Simulation summary

When the (001) facet of tetragonal YAgS2 [P-421m, #113] (16.3 Å film) is calculated with r2SCAN+SOC, the surface energy σ is 0.64 J m-2.
When hexagonal Ru4Pt [P63/mmc, #194] is calculated with r2SCAN+rVV10+SOC, the calculated electronic band gap is 0.00 eV.
We ran DFT-LDA on orthorhombic La4RuCu3 [Pmm2, #25] and found that its calculated electronic band gap is 0.00 eV.
When the In_W defect (11-fold site) in monoclinic WAl4 [Cm, #8] (1 in 9) is calculated with r²SCAN, the density of states within about 0.4 eV of the Fermi energy is 0.248 states/eV per atom.